{"compound": "alpha-cristobalite SiO2 (101) surface carrying 4.9 × 10¹⁴ single silanols/cm²", "system": "band of the torsion of NH2 bonded to Mo (mixed with the skeletal bend at Mo bonded to two Cl, N and two O; wag of NH2 bonded to Mo; one mode per cell) at the reacting site after the step O-MoOCl3* + NH3 → O-MoOCl2(NH2)* + HCl (earlier: MoOCl4 binds at O-H and loses Cl as HCl), cell area 1.6 nm²", "method": "r2SCAN+rVV10", "remark": "the product may have lower forms; less sure, as it couples to atoms that were held", "share of the assigned vibration in the band [%]": 49}
{"compound": "P at the Σ9 (114)[1-10] symmetric tilt grain boundary in fcc Ir", "system": "substituting for Ir, 3.19 solute atoms per nm²", "method": "PBEsol + SOC + Landauer transport", "remark": "the same calculation in r2SCAN missed its lab check on pure metals' clean boundaries; a lower structure may exist; may not be converged", "excess specific resistance relative to the clean boundary [fΩ m²]": 0.17, "Sharvin-corrected specific resistance [fΩ m²]": 0.755, "mean reflection coefficient for electrons [%]": 59.5, "ballistic Landauer conductance per unit area [×10¹⁵ S/m²]": 0.7888}
{"compound": "In-Zn-O in the amorphous phase (In:Zn at. ratio 1:3)", "system": "O atom (bonded to 4 Zn at 1.97 to 2.08 Å), defect-free, melt-quenched sample 6", "method": "r2SCAN with semicore states", "remark": "such values missed their lab check; a learned potential made the glass", "¹⁷O NMR quadrupolar coupling parameter C_Q [MHz]": -2.42}
{"compound": "iPrOH adsorbed on bare hexagonal La2O3(0001)", "system": "coverage 0.83 per nm², intact", "method": "r2SCAN+rVV10", "Ead (negative values indicate attraction to the surface) [eV]": -0.89}
{"compound": "amorphous HfAl2O5 with one added W atom", "system": "most stable site in each amorphous cell, cell-averaged", "method": "HSE06 on r2SCAN geometries", "remark": "not checked against measurements; a learned potential made the glass", "charge-state transition level (5+/4+) referenced to the VBM [eV]": 2.33, "charge-state transition level (4+/3+) referenced to the VBM [eV]": 3.38, "charge-state transition level (3+/2+) referenced to the VBM [eV]": 3.79, "charge-state transition level (2+/0) referenced to the VBM [eV]": 4.03}
{"compound": "oxygen vacancy near the interface between amorphous Al2O3 and SnO(001)", "system": "site in the amorphous Al2O3 film, 2.6 Å off interface 2, CN = 3 (Al)", "method": "HSE06+D3(BJ)", "remark": "one site in one model; one charge is only metastable; a lower structure may be missing; this method missed its lab check", "+2/+1 trap level above the SnO valence band edge [eV]": 0.49, "Ec − E(+2/+1), SnO [eV]": -0.24, "thermodynamic transition level ε(+2/+1) relative to the valence band maximum of amorphous Al2O3 [eV]": 3.85, "trap depth below the conduction band of amorphous Al2O3, +2/+1 transition [eV]": 1.59}
{"compound": "Si(100)-(2×1), with one H on each dimer atom", "system": "etch step (*Si)SiCl3 + Cl(g) → *Si• + SiCl4(g) (Cl• breaking the last Si-Si back bond; once the site has reacted with 2 HCl), 1.18 nm² cell", "method": "rev-vdW-DF2//r2SCAN+rVV10", "remark": "not checked against measurements; without the halogen atom's spin-orbit coupling", "pre-reaction adsorption energy, negative for a bound state [eV]": -0.44}
{"compound": "HCl-adsorbed a-HfO2 (15.1 HCl/nm², initially bare surface)", "system": "removal of one surface atom as H2O(g), 1.20 nm² surface cell", "method": "rev-vdW-DF2//r2SCAN+rVV10", "remark": "not checked against measurements; a rebuilt layer, which a real surface needn't reach; an upper bound; one patch of a glass that a learned potential made", "E_removal (easiest site found, any ligands from the surface) [eV]": 1.34}
{"compound": "4H-SiC", "space_group": "P63mc", "system": "Ag on Si's site, 4H polytype, hexagonal (h) Si site, charge -1, 2 unpaired electrons", "method": "HSE06 (partly with r2SCAN force constants) + T-matrix", "remark": "not checked against measurements; the defect's scattering is probably a little low; a charged defect's resonance can depend on the cell's size; leaves out scattering by the defect's spin or reorientation; rough, as its electronic state depends on the k-points; the force constants are rough", "lowest-lying phonon scattering resonance frequency, phase-shift derived, sharp or broad [THz]": 3.2}
{"compound": "hydrogen interstitial (H_i) in the vicinity of the interface between HfO2/SiO2 and Si0.75Ge0.25(001) coherently strained to silicon", "system": "0.1 Å into the Si0.75Ge0.25 from interface 1, the upper (001) face of Si0.75Ge0.25 against SiO2, bonded to 1 Ge + 1 Si at charge +1, bonded to 1 Si at charge -1", "method": "r2SCAN meta-GGA", "remark": "one site in one model; the same calculation in HSE06 missed its lab check", "+1/0 trap level above the Si0.75Ge0.25 valence band edge [eV]": 0.25, "0/-1 trap level above the Si0.75Ge0.25 valence band edge [eV]": 0.47}
{"compound": "H-passivated Ge(111), one H per top Ge, with 2.4 nm⁻² O added by adsorption", "system": "reaction O(g) → O(surface), 1.25 nm² surface cell", "method": "rev-vdW-DF2//r2SCAN+rVV10", "remark": "r2SCAN+rVV10 missed its lab check on metals", "average reaction energy from zero to this coverage [eV]": -5.62}
{"compound": "Ni3Si", "space_group": "#221", "system": "Be at the Si position", "method": "RPBE on r2SCAN geometries", "remark": "not checked against measurements", "heat of solution of beryllium (references: bulk Be and bulk Si) [eV]": 1.08}
{"compound": "clean wurtzite ZnO(10-10)", "system": "ordered monolayer of C6H6O (R-OH → RO* + H*, R = phenyl, H* on a surface anion), molecular coverage 2.39 nm⁻², 2 per periodic cell", "method": "r2SCAN+rVV10 on rev-vdW-DF2 geometries", "remark": "not checked against measurements", "reaction energy per molecule relative to the uncoated surface and gas-phase molecules (negative = favorable) [eV]": -2.34}
{"compound": "Ru", "space_group": "#194", "system": "Ti-P complex formed by replacing two Ru atoms with one Ti and one P, 96-site supercell, pair separation 2.78 Å, lattice-site separation 2.71 Å, 4 common host neighbors", "method": "PBEsol on rescaled r2SCAN geometries", "remark": "the same calculation in r2SCAN missed its lab check on indium's pairs in Cu and Ag; the interaction reaches far, so further shells and periodic images may matter", "binding energy Eb (positive values indicate an attractive interaction) [eV]": 0.105}
{"compound": "a shorted capacitor of polar (Pca21) Hf0.5Zr0.5O2 (001) between Ti-ended TiN(111) electrodes", "system": "8 cation planes thick, ordered alloy, rock-salt TiN strained to fit the film, abrupt single-domain model, polarization counted from cubic fluorite, with Ta in place of the metal of the electrode's first plane at its top interface", "method": "PBEsol with a finer k-mesh on r2SCAN+rVV10 geometries", "remark": "not checked against measurements", "ΔE (Pup state minus P_down state) [J m-2]": -0.19}
{"compound": "zinc blende GaAs", "system": "Ga–Si defect pair (Ga_As–Si_As), charge state -1, Cs symmetry", "method": "RPBE at r2SCAN's lattice", "remark": "the structure may be metastable in r2SCAN", "average Si–Ga bond length (4 bonds of the defect Si, 64-site supercell, single k-point) [Å]": 2.405}
{"compound": "W2C", "space_group": "#162", "system": "Li solute, chemical potentials bounded by the elemental phases or spontaneous vacancy formation, competing compounds not considered", "method": "PBEsol on r2SCAN geometries", "remark": "the same calculation in r2SCAN missed its lab check", "Q (V_W mechanism, equilibrium, W-rich, from the most stable site) [eV]": 4.87, "activation energy for W-vacancy-mediated diffusion at equilibrium under C-rich conditions, referenced to the most stable site [eV]": 4.76}
{"compound": "a-InGaZnO4 at a low density of 4.75 g/cm³", "system": "O atom (neighbours Ga at 1.86 Å (which has 4 O), Ga at 1.87 Å (4 O), In at 2.17 Å (5 O); 2.55 Å from the defect) at an O vacancy (charge +2; the missing O was bonded to 3 In and 1 Ga; nearest metals In at 2.0 Å, In at 2.2 Å, Ga at 2.4 Å, In at 2.8 Å and Zn at 3.6 Å)", "method": "r2SCAN ΔSCF", "remark": "not checked against measurements; a learned potential made the glass; includes a lasting rearrangement of the glass; without the cell's charged background, about 0.2 eV higher per unit of positive charge", "O 1s BE shift vs. mean O BE of the defect-free film [eV]": 0.60}
{"compound": "β-Si3N4(0001) functionalized with 6.0 NH2 and 6.0 NH per square nanometer", "system": "reaction N-H* + Ti(C5Me5)(OMe)3 → N-Ti(C5Me5)(OMe)2* + MeOH (first ligand exchange), 1.50 nm² supercell", "method": "r2SCAN+rVV10", "vacuum-aligned highest occupied eigenvalue of the initial slab [eV]": -4.24, "lowest unoccupied energy level of the starting slab with respect to vacuum [eV]": -0.54, "change in outward dipole moment per cell from the initial surface to the transition state [e Å]": 0.14, "TS partial charge on the reacting N atom (Hirshfeld partitioning) [e]": -0.37}
{"compound": "amorphous Ga-Zn oxide (Ga:Zn = 5:1)", "system": "O atom (neighbours Ga at 1.88 Å (which has 4 O), Ga at 1.89 Å (4 O), Ga at 1.91 Å (4 O)), defect-free, quenched sample 5, 1 eV broadening, energy scale calibrated to ZnO's measured peak", "method": "r2SCAN with a full core hole", "remark": "not checked against measurements; a learned potential made the glass", "O K-edge XAS peak cross-section (1st of 3 peaks) [Mb]": 1.59, "X-ray absorption cross-section σ at the 2nd of 3 O K-edge peaks [Mb]": 0.87, "O K-edge NEXAFS cross section at the 3rd of 3 maxima [Mb]": 0.35}
{"compound": "the fourth intermediate in the aqueous cleavage of the Si-N bond of Si(NH2)3-N(CH3)SiH3 (a cluster model of SiCN) by HF with H3O⁺", "system": "3 further explicit waters, etchant at 1 mol/L, its parts already together, associative path; at this point: adduct", "method": "B3LYP-D4/C-PCM", "Si–N distance to the leaving group [Å]": 1.782}
{"compound": "BiSbTe3", "space_group": "#10", "system": "Nb at the Sb position, chemically ordered alloy", "method": "HSE06 hybrid DFT", "shortest Nb–Te bond length, q = +2 [Å]": 2.74, "Nb displacement from the ideal lattice site, charge state +2 [Å]": 0.11, "shortest Nb–Te bond length, q = +1 [Å]": 2.82, "Nb displacement from the ideal lattice site, charge state +1 [Å]": 0.15, "shortest Nb–Te bond length, q = 0 [Å]": 2.85, "Nb displacement from the ideal lattice site, charge state 0 [Å]": 0.14}
{"compound": "Zn_2 adsorbed on a 2D h-BN monolayer", "system": "minimum-energy surface-parallel geometry", "method": "r2SCAN+rVV10", "shortest Zn-Zn internuclear distance in the cluster [Å]": 3.01, "minimum distance to surface B atoms [Å]": 3.30, "sum of the Bader charges of the cluster atoms [e]": 0.04, "cluster net spin magnetic moment from Hirshfeld analysis [Bohr magnetons]": 0.0, "cluster–substrate binding energy excluding the relaxation of the detached cluster (positive = bound) [eV]": 0.30}
{"compound": "CoSi", "space_group": "#198", "system": "self-supporting film (orientation (100), thickness 1.75 nm), 32 atomic layers thick, Co/Si termination on both sides, each cut 0.87 Å above the adjacent Co/Si layer, ordered N adsorption on the top side at a coverage of 5.2 atoms/nm²", "method": "RPBE on rescaled r2SCAN geometries", "remark": "this method missed its lab check on elements' work functions", "WF (avg. of top and bottom faces) [eV]": 4.68}
{"compound": "pristine (111) facet of Al", "system": "ordered monolayer of the phosphonic acid C11H26NO3P (R-PO(OH)2 → RPO3H* + ½ H2, R = 11-aminoundecyl)", "method": "optB88-vdW on rev-vdW-DF2 geometries", "remark": "this kind of calculation missed its lab check", "optimal packing density among 3.63, 4.15 and 4.84 (lowest energy per molecule) [molecules/nm²]": 4.15}
{"compound": "m-HfO2(001)/a-SiO2 heterostructure", "system": "Si atom (bonded to 5 O at 1.65 to 1.83 Å; 2.3 Å from the defect's centre; 1.1 Å into the amorphous SiO2 from the interface) at interstitial H (charge +1; 1.5 Å into the amorphous SiO2 from the interface) in a stack", "method": "HSE06 ΔSCF", "remark": "atoms' shifts narrowly missed their lab check; one small model of the interface; the frozen core made Si's shifts 12% too large in test molecules", "Si 2p XPS peak shift toward higher binding energy from the average position inside the amorphous SiO2 before the defect is introduced [eV]": 0.19}
{"compound": "ligand-exchange equilibrium [Hg(NH2OH)(H2O)5]²⁺ + NH2OH ⇌ [Hg(NH2OH)2(H2O)3]²⁺ + 2 H2O in water", "system": "ligand, in any protonation state: hydroxylamine", "method": "LC-ωPBE-D3(BJ)/SMD//B3LYP-D4 with no outer waters", "remark": "the same calculation in ωB97M-V/SMD missed its lab check; the method's mean absolute error on like measurements is 10.4 log units", "log₁₀ K_bind (25 °C)": 9.7}
{"compound": "Sc single atom + V_S(top) + V_S(bottom), nearest pair, in free-standing 1T-PtS2 monolayer", "method": "r2SCAN+rVV10", "remark": "this method missed its lab check; the empty opening is metastable; a lower state that displaces an atom of the sheet isn't counted", "E_ads at the most favorable site, referenced to the isolated atom, positive for binding [eV]": 6.91, "energy at the most stable site relative to bulk Sc [eV]": -2.71, "energy at the most stable site relative to an adatom on the pristine sheet [eV]": -2.31}
{"compound": "Co(EtCp)2 adsorbed on Si-terminated CoSi2(111) precovered with 2.0 (EtCp) per nm²", "system": "surface cell area 1.49 nm²", "method": "rev-vdW-DF2", "remark": "the search may have missed a lower arrangement of the layer", "length of the longest C-C bond within the adsorbed species [Å]": 1.53, "d_max(Co-C) within the adsorbate [Å]": 2.11}
{"compound": "RuSi", "space_group": "#221", "system": "Os solute, chemical potentials bounded by the elemental phases or spontaneous vacancy formation, competing compounds not considered", "method": "PBEsol on r2SCAN geometries", "remark": "not checked against measurements", "Q_int (equilibrium, Ru-rich, from the most stable site) [eV]": 8.72, "Q_int (equilibrium, Si-rich, from the most stable site) [eV]": 9.64}
{"compound": "Cu diffusion along the Σ5 (210)[001] symmetric tilt grain boundary in fcc Rh", "method": "DFT (PBEsol)", "remark": "the same calculation in r2SCAN missed its lab check", "activation energy for migration of the Cu–vacancy pair on Rh sites along [001] [eV]": 1.26, "activation energy for migration of the Cu–vacancy pair on Rh sites along [1-20] [eV]": 1.61, "Cu interstitial(cy) migration barrier along [001] [eV]": 1.43, "Cu interstitial(cy) migration barrier along [1-20] [eV]": 1.94}
{"compound": "the gas-phase abstraction IrH(CO)4 + O → Ir(CO)4 + OH", "method": "PW6B95-D3(BJ)//ωB97X-D3(BJ)", "remark": "the same calculation in ωB97M-V missed its lab check on transition metals' reaction enthalpies; strong spin-orbit coupling is left out", "H(products) − H(reactants) at 298 K [kJ/mol]": -132.4}